DFT results

formula & space group & case & theory & result \\
\hline
tetragonal NbCo$_3$ intermetallic & I4/mmm & - & optPBE-vdW & m$_L$ (most magnetic element) 0.032 μB \\
hexagonal titanium aluminum boride (TiAlB$_4$) & P6/mmm & biaxial ε$_∥$ = -1.5%, (11-20) plane & CHGNet 0.3.0 (machine-learned potential) & average volume per atom 8.4 Å³ per atom \\